Crystal	Space group	System	Theory	Remark	Result
diamond cubic elemental silicon	Fd$\bar{3}$m, cubic	C$_{Si}$-Te$_{Si}$, charge +1, C3v symmetry, local vibrational mode: the only one, 2-fold degenerate	PBEsol at r²SCAN's lattice	-	harmonic wavenumber (64-site cell, one k-point) 734 cm-1
SiO$_{2}$ (amorphous, surface OH: 4.1 nm⁻²)	-	band of the rock of CH3 bonded to N (the 2nd highest in wavenumber of 3 such; 3 modes per cell) at the reacting site before the step O-H* + O-Hf(C5H5)(NMe2)2* → (O)2Hf(C5H5)(NMe2)* + HNMe2 (earlier: HfCp(NMe2)3 binds at O-H and loses NMe2 as HNMe2), in-plane cell area of 1.5 nm²	DFT-PBEsol	such values missed their lab check in r2SCAN+rVV10; one small patch, and a learned potential made the glass	harmonic wavenumber (intensity-weighted mean) 1148 cm-1
hydroxyl-covered (0001) face of alpha-Al$_{2}$O$_{3}$ with 15.3 bridged OH groups/nm²	-	band of the O-H stretch of hydrogen-bonded OH bonded to two Al (the higher in wavenumber of 2 such; one mode per cell) at the reacting site after the step O-H* + SiMe3(NMe2) → O-SiMe3* + HNMe2, in-plane cell area of 1.4 nm²	r²SCAN+rVV10	such values missed their lab check in r2SCAN+rVV10; the product may have lower forms	harmonic wavenumber 3779 cm-1; harmonic wavenumber with D in place of H 2752 cm-1
gaseous ZrO(OH)⁻	-	singlet, anion of: hydroxooxozirconium	ωB97X-D3(BJ)	-	harmonic wavenumber (mode 1 of 6 in ascending order) 180 cm-1; harmonic wavenumber (mode 2 of 6 in ascending order) 384 cm-1; harmonic wavenumber (mode 3 of 6 in ascending order) 494 cm-1; harmonic wavenumber (mode 4 of 6 in ascending order) 606 cm-1; harmonic wavenumber (mode 5 of 6 in ascending order) 925 cm-1; harmonic wavenumber (mode 6 of 6 in ascending order) 3944 cm-1
2H-WSe2	P63/mmc	O on Se's site next to a vacancy of W, 2H polytype, at the measured lattice, charge 0, Cs symmetry, local vibrational mode: the 2nd highest of 4, an asymmetric W-O-W stretch	hybrid DFT (HSE06)	the ground state's spin is unsure	harmonic wavenumber 446 cm-1
β-Ga2O3	C2/m	C on O's site next to interstitial H, charge -1, at a 3-fold site of O, Cs symmetry, local vibrational mode: the 4th highest of 4, mainly a stretch of Ga-C	DFT (r2SCAN)	its lab check passed, but had no case like this; may lie within the host's longitudinal optical band	harmonic wavenumber 830 cm-1
(0001) face of beta-Si$_{3}$N$_{4}$ carrying 6.0 NH$_{2}$ sites and 6.0 NH sites per nm²	-	band of the wag of NH2 bonded to two Si (mixed with the twist of NH2 bonded to two Si; one mode per cell) at the reacting site after the step N-H* + MoCl5 → N-MoCl4* + HCl, in-plane cell area of 1.5 nm²	DFT-PBEsol	such values missed their lab check in r2SCAN+rVV10; the product may have lower forms	harmonic wavenumber 1257 cm-1
4H-carborundum	-	C$_{Si}$-C$_{i}$, 4H polytype, charge -1, Cs symmetry, local vibrational mode: the highest of 2, shared by the defect's C and C	RPBE at r²SCAN's lattice	-	harmonic wavenumber 1316 cm-1
cuprite red copper oxide	-	Na$_{Cu}$-H$_{i}$, charge 0, C1 but nearly Cs symmetry, local vibrational mode: the highest of 3	HSE06 at r²SCAN's lattice	-	harmonic wavenumber 1098 cm-1
Ge(001)-(2×1):H surface	-	band of the Ge-H stretch of GeH bonded to two Ge (one mode per cell) at the reacting site after the step H* + H* → H2(g) (with both atoms from the first of two neighbouring top atoms that aren't dimerised (GeH-H and GeH-H); each site atom also has an outer H), in-plane cell area of 2.6 nm²	rev-vdW-DF2	the product may have lower forms	harmonic wavenumber 1964 cm-1
hydroxylated m-HfO$_{2}$($\bar{1}$11) with 2.3 terminal and 2.3 bridging OH groups per nm²	-	loss peak (mostly the O-H stretch of OH bonded to Hf) in the infrared difference spectrum (after less before, reacting groups only, field normal to the surface, 20 cm-1 line width) of the step O-H* + MoO2Cl2 → O-MoO2Cl* + HCl, in-plane cell area of 1.3 nm²	r²SCAN+rVV10	such values missed their lab check in r2SCAN+rVV10; the product may have lower forms	harmonic wavenumber 3809 cm-1
2H-moly disulfide	P6$_{3}$/mmc, hexagonal	F$_{S}$-H$_{i}$, 2H polytype, at the measured lattice, charge 0, Cs symmetry, local vibrational mode: the 3rd highest of 3, a bend or wag of H across its bonds to Mo and F	DFT-PBEsol	-	harmonic wavenumber 617 cm-1
gaseous PHCl2	-	name: dichlorophosphine	ωB97X-D3(BJ)	-	harmonic wavenumber (mode 1 of 6 in ascending order) 204 cm-1; harmonic wavenumber (mode 2 of 6 in ascending order) 533 cm-1; harmonic wavenumber (mode 3 of 6 in ascending order) 534 cm-1; harmonic wavenumber (mode 4 of 6 in ascending order) 876 cm-1; harmonic wavenumber (mode 5 of 6 in ascending order) 924 cm-1; harmonic wavenumber (mode 6 of 6 in ascending order) 2438 cm-1
ZnO(10$\bar{1}$0) (wurtzite, hydroxylated, terminal OH 3.0/nm², bridging OH 3.0/nm², H$_{2}$O 3.0/nm²)	-	band of the rock of OH2 bonded to Zn (mixed with the wag of OH2 bonded to Zn; bend of OH bonded to three Zn; 4 modes per cell), in-plane cell area of 1.3 nm²	DFT-PBEsol	such values missed their lab check in r2SCAN+rVV10	harmonic wavenumber (intensity-weighted mean) 1071 cm-1
bare (111)-oriented Cu	-	band of the symmetric Cu-N stretch of NH bonded to C and two Cu (one mode per cell) at the reacting site after the step aniline → NHPh* + H* (aniline dissociates at a bond to H), in-plane cell area of 0.9 nm²	DFT-PBEsol	such values missed their lab check in r2SCAN+rVV10; the product may have lower forms	harmonic wavenumber 347 cm-1
gaseous WCl2Br	-	name: bromodichlorotungsten	ωB97X-D3(BJ)	-	harmonic wavenumber (mode 1 of 6 in ascending order) 65 cm-1; harmonic wavenumber (mode 2 of 6 in ascending order) 77 cm-1; harmonic wavenumber (mode 3 of 6 in ascending order) 96 cm-1; harmonic wavenumber (mode 4 of 6 in ascending order) 289 cm-1; harmonic wavenumber (mode 5 of 6 in ascending order) 415 cm-1; harmonic wavenumber (mode 6 of 6 in ascending order) 427 cm-1
bare (0001)-oriented Ru	-	band of the twist of CH2 bonded to C and S (mixed with the rock of CH3 bonded to C; one mode per cell) at the reacting site after the step EtSH → SEt* + H* (EtSH dissociates at a bond to H), in-plane cell area of 1.0 nm²	rev-vdW-DF2	such values missed their lab check in r2SCAN+rVV10; the product may have lower forms	harmonic wavenumber 968 cm-1
cubic Y2O3	Ia-3	Al on Y's site next to Zr on Y's site, charge -1, C1 symmetry, local vibrational mode: the only one found about its light atoms, mainly a stretch of O-Al	RPBE at r²SCAN's lattice	its lab check passed, but had no case like this; the structure may be metastable in r2SCAN	harmonic wavenumber 642 cm-1
gaseous AsH2⁺	-	singlet, cation of: arsenic dihydride	ωB97X-D3(BJ)	-	harmonic wavenumber (mode 1 of 3 in ascending order) 1034 cm-1; harmonic wavenumber (mode 2 of 3 in ascending order) 2274 cm-1; harmonic wavenumber (mode 3 of 3 in ascending order) 2284 cm-1
gaseous AsOCl2⁺	-	singlet, cation of: dichlorooxoarsenic	ωB97X-D3(BJ)	-	harmonic wavenumber (mode 1 of 6 in ascending order) 173 cm-1; harmonic wavenumber (mode 2 of 6 in ascending order) 192 cm-1; harmonic wavenumber (mode 3 of 6 in ascending order) 243 cm-1; harmonic wavenumber (mode 4 of 6 in ascending order) 490 cm-1; harmonic wavenumber (mode 5 of 6 in ascending order) 548 cm-1; harmonic wavenumber (mode 6 of 6 in ascending order) 1112 cm-1
gaseous ScCl2⁺	-	singlet, cation of: scandium dichloride	ωB97X-D3(BJ)	-	harmonic wavenumber (mode 1 of 3 in ascending order) 103 cm-1; harmonic wavenumber (mode 2 of 3 in ascending order) 495 cm-1; harmonic wavenumber (mode 3 of 3 in ascending order) 553 cm-1
gaseous ScI2⁺	-	singlet, cation of: scandium diiodide	ωB97X-D3(BJ)	-	harmonic wavenumber (mode 1 of 3 in ascending order) 51 cm-1; harmonic wavenumber (mode 2 of 3 in ascending order) 306 cm-1; harmonic wavenumber (mode 3 of 3 in ascending order) 394 cm-1
bixbyite In2O3	Ia-3	Zn on In's site next to interstitial H, charge 0, C1 symmetry, local vibrational mode: the 3rd highest of 3, a bend or wag of H across its bond to O	PBEsol at r²SCAN's lattice	-	harmonic wavenumber 1001 cm-1
monoclinic zirconium(IV) oxide	-	N$_{O}$-H$_{i}$, charge 0, at a 3-fold site of O, C1 symmetry, local vibrational mode: the 2nd highest of 2, a bend or wag of H across its bond to N	PBEsol at r²SCAN's lattice	-	harmonic wavenumber 832 cm-1